Calculated properties

r2SCAN on r2SCAN+rVV10 geometries gives a C atom (in a molecule with no bond to the surface; bonded to 3 H and C) of intact adsorbed BuPO3H2 on α-cristobalite SiO2(101) with 4.9 single silanols per nm² (coverage 0.61 per nm²) a Bader effective charge of carbon in the ground state of -0.04 e, a net Bader charge of the core-ionized carbon atom, core-hole charge included of -1.12 e and an increase in the adsorbate's Bader electron population with the core hole (an overestimate of the charge transfer) of 0.03.